First-principles data

Task: estimate the rev-vdW-DF2 result for ordered MnPS1.5Se1.5 (Cm) (-1% biaxial strain in the (001) plane).
Answer: d_max from P to its first coordination shell 2.228 Å and out-of-plane strain normal to (001) 0.465 %

Q: What does r²SCAN+D3(BJ) give for Na2Zn3Te4 (P-43m) (+1% biaxial strain in the (111) plane)?
A: The calculated minimum direct band gap is 1.524 eV.

Task: estimate the r²SCAN result for tungsten triselenide (P-421m).
Answer: calculated band-gap energy 0.23 eV

Q: What does MS2 give for Pb3SeTe2 (P-3m1)?
A: The calculated band-gap energy is 0.73 eV.